DFT results

crystal	symmetry	case	measured	functional	result
Mg$_{10}$Pd$_{9}$Au$_{2}$	P$\bar{3}$	(10$\bar{1}$0) facet	-	r²SCAN	specific surface energy 1.22 J/m^2
YOF	R$\bar{3}$m	-	density = 5.23 g/cm³ (rhombohedral, powder, X-ray density, X-ray diffraction)	r2SCAN+rVV10	theoretical density 4.84 g/cm³; formation energy ΔE$_{cp}$ relative to the most competing phases 126 meV/atom; cohesive energy 6.83 eV per atom